Q: What does PBEsol on r2SCAN+rVV10 geometries give for a free-standing (001) slab of tetragonal (P42/nmc) HfO2 with 4 cation layers (3.6 × 3.6 × 5.2 Å cell setting, bare surfaces, lateral lattice parameters relaxed, areas from the unrelaxed slab) (remark: not checked against measurements; the film left that phase as it relaxed, and what it became depends on the search)?
A: The surface excess energy per unit area relative to the parent crystal, averaged over both sides is 0.886 J m-2, the energy measured from that of the bulk P21/c monoclinic structure is 486.4 meV per cation and the unsigned vacuum potential jump ΔV_vac between opposite faces is 0.00 eV.

Task: estimate the r2SCAN-D4//ωB97X-D3(BJ) result for the polar dissociation of an isolated NFBr2 molecule to NFBr⁺ and Br⁻ by electron impact (remark: not checked against measurements).
Answer: thermodynamic threshold energy at 0 K 8.18 eV

Q: What does DD-PBE0 on HSE06 geometries give for an aluminum–nitrogen defect pair (Al_Zn–N_O) in Ga1 In1 O4 Zn1 (space group P2/m, #10) (Ga and Zn ordered in rows, charge +1, spin 1/2, on the O site with 2 Ga and 2 Zn at a mean 2.03 Å, about Cs symmetry, nucleus: Zn with 4 O at 1.93 to 2.03 Å, 2.55 Å from the atom with the most spin) (remark: the isotropic part lacks core polarization)?
A: The ⁶⁷Zn isotropic hyperfine interaction A_iso is -15.7 MHz and the ⁶⁷Zn anisotropic hyperfine constant b (A∥ = a + 2b) is 2.06 MHz.

Q: What does r²SCAN give for oxygen replacing arsenic (O_As) in Al1 As1 (charge -1, atom: O with 3 Al at 1.84 to 1.98 Å, part of the defect)?
A: The net Bader charge on O in the ground state is -1.75 e.